DFT results

When *Ti(CH3)Cl3 + *H → *TiCl3 + *CH4 on the mixed N/Ti-terminated TiN(100) surface is calculated with optB88-vdW//rev-vdW-DF2 (remark: the same calculation in rev-vdW-DF2 missed its lab check), the activation barrier from the separately adsorbed reactants is 0.53 eV.
We ran PW6B95-D3(BJ)//ωB97X-D3(BJ) on gaseous Mo(OH)2I2 (remark: the singlet is spin-contaminated, so the true gap may be twice this) and found that its energy of the singlet relative to the triplet is 32.1 kJ/mol.
We ran r2SCAN ΔSCF on r2SCAN+rVV10 geometries on a surface Si atom (bonded to 4 Ni and Si, and to I of the adsorbate; 0.1 Å above the adsorbate-free surface's top heavy atom) beside reacted HI (split into I (on Si) and H (on Si)) on bare NiSi(010), in the setting Pnma, whose b is the shortest axis (coverage 0.89 per nm²) (remark: its lab check passed, but had no case like this; the thin slab distorts; the surface is metastable, as it has a lower form; other products may be lower) and found that its core-level Si 2p3/2 binding energy (from the Fermi level, calibrated to one measured line) is 99.64 eV, its core-level Si 2p3/2 binding-energy shift (relative to the substrate's own line) is 0.07 eV, its initial-state part of the Si 2p3/2 shift (relative to the substrate's own line) is 0.06 eV and its final-state (screening) part of the Si 2p3/2 shift (relative to the substrate's own line) is 0.01 eV.
When the homogeneous gas-phase silylation step MoOCl3 + Si2H6 → MoO(SiH3)Cl2 + SiH3Cl is calculated with transition-state theory with Eckart tunneling on CCSD(T)//ωB97X-D3(BJ) (remark: not checked against measurements; its basis overbinds saddles with such heavy atoms, so the barrier is probably too low), the log10 of the rate constant in cm³ molecule⁻¹ s⁻¹ (100 °C, high-pressure limit) is -28.5, the log10 of the rate constant in cm³ molecule⁻¹ s⁻¹ (200 °C, high-pressure limit) is -25.7, the log10 of the rate constant in cm³ molecule⁻¹ s⁻¹ (300 °C, high-pressure limit) is -23.9 and the log10 of the rate constant in cm³ molecule⁻¹ s⁻¹ (400 °C, high-pressure limit) is -22.5.
When the gas-phase dissociation WOCl4(PMe3) → WOCl4 + PMe3 is calculated with B2GP-PLYP-D3(BJ)//ωB97X-D3(BJ) (remark: not checked against measurements), the bond dissociation energy at 0 K is 1.31 eV.
When the Mn-doped Σ7 (321)[-111] symmetric tilt grain boundary of fcc Rh (substitutional at Rh site, 3.7 solute atoms/nm²) is calculated with LDA, the magnetic moment of the Mn solute is 2.92 μB.
When the reaction O-[C4H12NSi]* + WCl5 → O-WCl4* + [C4H12NSi]Cl at a full inhibitor layer of bis(dimethylamino)dimethylsilane (bound by SiMe2(NMe2)2 + H* → SiC4H12N* + C2H7N; 2.1 per nm²) on a-SiO2 with an OH site density of 4.1 sites/nm² (supercell area 1.45 nm², p_gas = 10 Pa) is calculated with transition-state theory on optB88-vdW//r2SCAN+rVV10 (remark: not checked against measurements; one patch of a glass that a learned potential made; the slab has a lower form; with estimated vibrations), the log10 of the rate constant of the reaction from the adsorbed state in s⁻¹ (400 °C) is -7.9.
We ran harmonic transition-state theory on r2SCAN+rVV10//rev-vdW-DF2 on the reaction HCl* → Cl* + H* on Si-terminated Mo5Si3(110) (remark: the same calculation in rev-vdW-DF2 missed its lab check on barriers) and found that its log10 of the forward rate constant in s⁻¹ (200 °C) is 11.6, its log10 of the forward rate constant in s⁻¹ (300 °C) is 11.6, its log10 of the forward rate constant in s⁻¹ (400 °C) is 11.6, its log10 of the backward rate constant in s⁻¹ (300 °C, per site at unit coverages) is -4.5 and its log10 of the reaction probability per collision from the gas (300 °C) is -0.5.
When a Ga atom (bonded to 4 O at 1.81 to 1.94 Å) in amorphous InGaZnO_x (In/Ga/Zn molar ratio 1/1/2) (no defects, quench #6) is calculated with r2SCAN with semicore states (remark: such values missed their lab check; a learned potential made the glass; the sign means little, as η is near 1), the quadrupole coupling C_Q of ⁷¹Ga is 22.4 MHz.
When an O atom (bonded to 2 In and 2 Zn; to 2 In and 1 Zn without the defect; 3.24 Å from the defect) at interstitial H (charge -1; as a hydroxyl; nearest metals In at 2.6 Å, Zn at 2.7 Å, In at 2.8 Å, Zn at 2.8 Å and Zn at 2.9 Å) in a-InZnO (In:Zn = 1:2) is calculated with r2SCAN (remark: such values missed their lab check; a learned potential made the glass; metals trap two of the electrons, and in HSE06 such forms are almost never as stable as charge +1; includes a lasting rearrangement of the glass), the quadrupole coupling C_Q of ¹⁷O is 4.25 MHz and the field-gradient asymmetry η is 0.21.
When the reaction HfCl4* → Hf vacancy + HfCl4(g) at a top Hf atom (originally bonded to 5 F and 1 O) on amorphous HfO2 surface with an F coverage of 6.7 nm⁻² (cell area 1.19 nm²) is calculated with ωB97M-V//r2SCAN+rVV10 (remark: not checked against measurements; a state may be metastable; one patch of a glass that a learned potential made; the surface is metastable, as it has a lower form), the desorption energy of the etch product is 4.39 eV.
When the gas-phase reaction HfCp2Cl2 + SiH(NH2)3 → HfHCpCl2 + Si(NH2)3(cyclo[CHCHCHCHCH]) (second reactant: a molecular model of a hydride on nitride; surface modeled: silicon nitride) is calculated with transition-state theory with Eckart tunneling on PW6B95-D3(BJ)//ωB97X-D3(BJ) (remark: not checked against measurements), the log10 of the rate constant in cm³ molecule⁻¹ s⁻¹ (100 °C, high-pressure limit) is -39.4, the log10 of the rate constant in cm³ molecule⁻¹ s⁻¹ (200 °C, high-pressure limit) is -34.5, the log10 of the rate constant in cm³ molecule⁻¹ s⁻¹ (300 °C, high-pressure limit) is -31.2 and the log10 of the rate constant in cm³ molecule⁻¹ s⁻¹ (400 °C, high-pressure limit) is -28.9.
When the reaction Si-O + H2O → Si-OH + H-O of one molecule with one Si-O bond in a-Na2Si2O5 (3 typical bonds, averaged) is calculated with r2SCAN on r2SCAN+rVV10 geometries (remark: barely checked against measurements; a learned potential made the glass; probably about 0.2 eV too low, to judge by coupled cluster on molecules; the search is unsure in glasses with a metal; at some sites the attacked bond doesn't fully break; includes the molecule's move from another atom, where it may react more easily; at some sites a higher saddle may lie on the way), the activation barrier (from the molecule's lowest state beside the bond) is 1.52 eV.
When the reaction Zn* + F* + Al(CH3)3(g) → Zn(CH3)* + AlF(CH3)2(g) at the added Zn atom (originally bonded to 5 F) on ZnF2 (110) with one ZnF2 unit added (cell area 1.65 nm²) is calculated with ωB97M-V//r2SCAN+rVV10 (remark: not checked against measurements), the reaction energy of the ligand's uptake is -0.81 eV.
We ran LDA on ZB Al0.75Sc0.25N with O at 12.5% of the anion sites and charge-balancing vacancies at 4.17% of the cation sites (zero pressure, one Al34Sc12N42O6 SQS) (remark: not checked against measurements) and found that its lattice constant a is 4.455 Å.
When the Mo_i defect in wurtzite OZn (P63mc) is calculated with DD-RSH-CAM (remark: the guest may have taken a host atom's site; this charge state isn't settled), the distance from the Mo atom to its nearest neighbour, O (charge +6) is 1.77 Å, the distance from the Mo atom to its nearest neighbour, O (charge +5) is 1.79 Å and the distance from the Mo atom to its nearest neighbour, O (charge +4) is 1.86 Å.
When an O atom (bonded to 2 Zr at 2.03 to 2.09 Å and 1 Hf at 2.23 Å; 2.2 Å from the defect's centre; 2.8 Å into the orthorhombic Hf0.5Zr0.5O2 from the interface) at an O vacancy (charge +2; 1.8 Å into the orthorhombic Hf0.5Zr0.5O2 from the interface) in a stack of Hf0.5Zr0.5O2 (orthorhombic, (100) orientation) on SiO2 (amorphous) is calculated with PBEsol ΔSCF on HSE06 geometries (remark: atoms' shifts narrowly missed their lab check; one small model of the interface; the alloy is an ordered stand-in), the core-level O 1s binding-energy shift (relative to the same atom without the defect) is 0.85 eV, the initial-state part of the O 1s shift (relative to the same atom without the defect) is 0.82 eV and the final-state (screening) part of the O 1s shift (relative to the same atom without the defect) is 0.03 eV.
We ran rev-vdW-DF2//r2SCAN+rVV10 on the reaction 1/2 F2(g) → F(surface) on initially bare Si0.5Ge0.5(100), with buckled dimers (p(2×2)), after adsorbing 13.1 F per nm² (cell area 1.23 nm²) (remark: r2SCAN+rVV10 missed its lab check on metals; a rebuilt layer, which a real surface needn't reach; one random arrangement of the alloy) and found that its mean reaction energy (from zero up to this coverage) is -4.15 eV and its mean reaction energy (from 9.8 per nm² up to this coverage) is -3.80 eV.
We ran r2SCAN+rVV10 on a shorted capacitor of tetragonal (P4mm) PbZr0.5Ti0.5O3 (001) between MoO2-ended SrMoO3(001) electrodes (17 cation planes thick, ending in PbO, ordered alloy, cubic perovskite SrMoO3 strained to fit the film, abrupt single-domain model) (remark: the same calculation in HSE06 missed its lab check; sensitive to spin; carriers spilled into the film in r2SCAN+rVV10, so barriers and fields reflect a pinned band edge, not the interface) and found that its electron barrier (interface that the polarization points away from) is 0.82 eV, its electron barrier (interface that the polarization points toward) is -0.42 eV, its hole barrier (interface that the polarization points away from) is 2.00 eV and its hole barrier (interface that the polarization points toward) is 3.24 eV.
When the first transition state in the aqueous cleavage of the Si-N bond of SiH3-NHSiH3 (a cluster model of hydrogen-rich nitride or polysilazane) by OH⁻ (3 further explicit waters, etchant at 1 mol/L, associative path; at this point: Si-O forms) is calculated with ωB97M-V/SMD//B3LYP-D4, the Si-N Wiberg bond order (bond to the leaving group) is 0.81, the intrinsic atomic orbital charge on the central Si is 0.93 e, the intrinsic atomic orbital charge on the leaving N is -1.18 e and the Si-O Wiberg bond order (forming bond) is 0.10.
When Si-doped tetragonal HfO2 (P42/nmc) with 6.25% of the cation sites substituted (-1% biaxial strain relative to the polar phase's (111) plane, lowest-energy orientation for this phase, one Hf30Si2O64 SQS cell) is calculated with r2SCAN+rVV10 (remark: the tetragonal cell is distorted, and is tetragonal only on average), the mean Bader charge of Si is 3.31 e, the mean Bader charge of Hf is 2.73 e and the mean Bader charge of O is -1.39 e.
We ran optB88-vdW//r2SCAN+rVV10 on the reaction MoCl5 → MoCl4* + Cl* at a full inhibitor layer of (dimethylamino)trimethylsilane (bound by SiMe3(NMe2) → SiC5H14N* + ½ H2; 2.0 per nm²), less one molecule per cell, on clean (0001) surface of cobalt (supercell area of 1.47 nm²) (remark: not checked against measurements) and found that its transition-state energy (relative to the separated reactants) is -4.52 eV, its activation barrier (from the adsorbed state) is 0.15 eV and its reaction energy (from the separated reactants to the adsorbed products) is -4.51 eV.
We ran r2SCAN on S on O's site next to interstitial Ga in beta-Ga2O3 (C2/m) (charge +1, on the Ga site with 6 O at 1.94 to 2.08 Å and the O site with 3 Ga at 1.84 to 1.94 Å, atom: O with 4 Ga at 1.90 to 2.13 Å, 2.1 Å from the defect) and found that its Bader charge of O (ground state) is -1.31 e and its change in the Bader charge of O (from the perfect crystal) is -0.01 e.
We ran HSE06 on r2SCAN geometries on an O atom (bonded to 3 Ga; 3.25 Å from the defect) at an O vacancy holding one H (charge -1; as H on metal; the missing O was bonded to 1 In and 2 Ga; nearest metals Ga at 1.5 Å, In at 1.6 Å, Ga at 2.3 Å, Ga at 3.3 Å and Zn at 3.6 Å) in amorphous InGaZnO_x (In/Ga/Zn molar ratio 1/4/1) (remark: such values missed their lab check; a learned potential made the glass; metals trap two of the electrons, and in HSE06 such forms are almost never as stable as charge +1) and found that its quadrupole coupling C_Q of ¹⁷O is 4.42 MHz.
When an C guest atom in an interstitial hole of the asymmetric 22° (10 -9 -1 7)/(5 -11 6 7) grain boundary of A3 (hcp) Ru (site ranked 42 of 101 by stability with a machine-learned interatomic potential (1 = most stable), 0.84 solute atoms/nm²) is calculated with LAK + Landauer transport (remark: the same calculation in r2SCAN missed its lab check on pure metals' clean boundaries; the solute changed the boundary's structure; may not be converged), the specific resistance added to the clean boundary's is 0.036 fΩ m², the specific resistance is 0.700 fΩ m², the mean electron reflection probability (incident from the (10 -9 -1 7) grain) is 52.1 %, the mean electron reflection probability (incident from the (5 -11 6 7) grain) is 53.3 % and the Landauer conductance per area is 0.7532 ×10¹⁵ S/m².
When NH adsorbed on Al-terminated Al3Ta(110) is calculated with r2SCAN+rVV10//rev-vdW-DF2 (remark: the same calculation in rev-vdW-DF2 missed its lab check), the formation energy (against NH3(g) and H2(g)) is -0.91 eV.
We ran scalar-relativistic r2SCAN on the Cd + Ta system (two neutral atoms in free space) (lowest state found, referenced to the free atoms) (remark: not checked against measurements) and found that its interaction energy (0.9 Å apart) is 414.1 eV and its interaction energy (1 Å apart) is 256.6 eV.
When the gas-phase dissociation Ir(acac)(CO)⁺ → Ir(acac) + CO⁺ (acac: acetylacetonato) is calculated with ωB97M-V//ωB97X-D3(BJ) (remark: not checked against measurements), the dissociation energy at 0 K is 9.78 eV.
We ran ωB97M-V/C-PCM//B3LYP-D4 on water-induced Ge–H bond scission in the Ge(GeH3)3–H cluster model of Ge in aqueous media (direct reaction in pure water with 3 more waters included explicitly, no intermediate adduct) (remark: this method missed its lab check; the change with temperature is unreliable; ωB97M-V's barriers for Ge and SiGe are far above those from measured etch rates) and found that its log10 of the Eyring rate per bond in s⁻¹ (80 °C, in pure water) is -19.8 and its log10 of the Eyring rate per bond in s⁻¹ (160 °C, in pure water) is -15.4.
We ran r2SCAN on r2SCAN+rVV10 geometries on an O atom (in ClMoO2; bonded to Mo, and to Ti of the surface) of reacted MoO2Cl2 (split into ClMoO2 (on Si and Ti) and Cl (on Ti)) on clean C54 TiSi2(001) surface (surface concentration Γ = 0.64 nm⁻²) (remark: the thin slab distorts; the surface is metastable, as it has a lower form; other products may be lower) and found that its Bader charge of O (ground state) is -1.04 e, its Bader charge of O (with the core hole, counting its charge) is -0.71 e and its adsorbate's gain of Bader electrons with the core hole (which overstates the charge transfer) is 0.83.
We ran HSE06 on r2SCAN geometries on an In atom (bonded to 5 O at 2.06 to 2.31 Å) in a-InZnO (In:Zn = 1:1) (no defects, quench #4) (remark: such values missed their lab check, which had only other elements; a learned potential made the glass) and found that its quadrupole coupling C_Q of ¹¹⁵In is 211 MHz.
We ran PBEsol on HSE06 geometries on interstitial H next to interstitial H in HfZrO4 (Pc) (polar orthorhombic phase, Hf and Zr in alternate (001) planes, charge -1, spin 1/2, about C1 symmetry, nucleus: Hf with 7 O at 2.06 to 2.24 Å, 6.36 Å from the atom with the most spin, mean of 2 alike) (remark: hardly checked against measurements for such a metal; this charge is never the stable one; the isotropic part lacks core polarization) and found that its isotropic ¹⁷⁷Hf hyperfine coupling a is 18.3 MHz and its axial ¹⁷⁷Hf hyperfine coupling b (A∥ = a + 2b) is 0.56 MHz.